With DFT-PBEsol, we obtain for LiNbTe2 (P63/mmc) (remark: doubtful) a static dielectric constant ε0 of 19.
With GAM, we obtain for MgPbP2 (I-42d) a theoretical band-gap energy of 0.7 eV.
With DFT-HSE06, we obtain for K2Ba2GaBO6 (Cm) an E_f of -2.2 eV atom⁻¹.
Calculations on MnP-type platinum monosilicide (+2% uniaxial strain along [001]) with vdW-DF-C09 yield a N(E) within ~0.2 eV of EF of 0.257 states/eV per atom, a ΔE vs. the undeformed cell of 3.631 meV/atom and a σ_uniaxial (tensile > 0) of 3.641 GPa.
Calculations on ZrNbWPd (Immm) (-1% uniaxial strain along [010]) with DFT-PBEsol yield a V/N of 17 Å³/atom.
With DFT-HSE06, we obtain for VTiCN (R3m) (at 5 GPa) a V/N of 9 Å³/atom.
With DFT (LDA), we obtain for Pb2S3 (R-3m) a N(E) within ~0.2 eV of EF of 0.437 states/eV per atom.
With DFT-r2SCAN, we obtain for Zr2RhZn (Fm-3m) a V/N of 18 Å³/atom.
With r²SCANh, we obtain for CsRbPb2STe2 (Cm) (+5.4% shear strain between [001] and [010]) a theoretical band-gap energy of 1.5 eV.
Calculations on Ag3Al (Pmm2) with DFT (LDA) (remark: doubtful: the k-mesh, or the interpolation on it, may be too coarse) yield a N(E) within ~0.2 eV of EF of 0.298 states/eV per atom.
With r²SCAN+SOC, we obtain for Nb3CuAu2Zn6 (Cmmm) a V/N of 15 Å³/atom.
Calculations on Hg2Tl4Cl3F (C222) with DFT-r2SCAN yield a harmonic mean of the directional hole effective masses of 1.797 m₀ and a maximum zone-centre vibrational frequency of the computational cell of 196.5 cm-1.
Calculations on HfMoSi2C4 (P3m1) with DFT-PBEsol yield a lowest optical phonon frequency at Γ (imaginary shown as negative) of 26.99 cm-1.
With DFT-r2SCAN, we obtain for Al2TaC3 (P-3m1) (-1% biaxial strain in the (10-10) plane) a lowest optical phonon frequency at Γ (imaginary shown as negative) of 60.49 cm-1.
Calculations on MgAg2GeTe4 (I-42m) with SCAN yield a V/N of 31 Å³/atom.
With DFT-r2SCAN, we obtain for RbNa2As (R-3m) a V/N of 31 Å³/atom.
With DFT-PBEsol, we obtain for In3Ga2Sb5 (R3m) a lowest optical phonon frequency at Γ (imaginary shown as negative) of 26.03 cm-1, an average lattice thermal conductivity at 300 K of 9.134 W/m-K, a basal-plane (⊥ c) lattice thermal conductivity at T = 300 K of 9.665 W/m-K and a Tr(κL)/3 at 300 K with zero isotopic mass variance of 9.205 W/m-K.
Calculations on BeCd3Se2Te2 (Fmm2) with MACE-MPA-0 (machine-learned potential) yield an E_f of -0.5 eV atom⁻¹.
Calculations on HfPd2Mg (P6_3/mmc) with DFT-PBEsol (remark: without LO-TO splitting) yield a top zone-centre optical mode of 327 cm-1.
With r²SCAN+D3(BJ), we obtain for Sn3SSe3Te2 (P3m1) an E_f of -0.3 eV atom⁻¹.
Calculations on CaPdO3 (P6_322) with DFT-r2SCAN yield a V/N of 14 Å³/atom.
With DFT-PBEsol, we obtain for NbMoRhAl (P4mm) an E_f of -0.4 eV atom⁻¹.
Calculations on RbAu3Si (R3m) with DFT-HSE06 yield a lattice parameter along the a axis of 6.851 angstrom, a unit cell dimension c of 8.746 angstrom, a calculated density of 9.872 g/cm³, an average distance from each atom to its closest neighbor of 2.645 angstrom, a shortest Si–X distance (X in the first shell) of 2.445 angstrom and a longest Si bond length in the first coordination shell of 2.626 angstrom.
With DFT-r2SCAN, we obtain for InGa2B2N5 (R3m) (at 1.5 GPa) a V/N of 10 Å³/atom.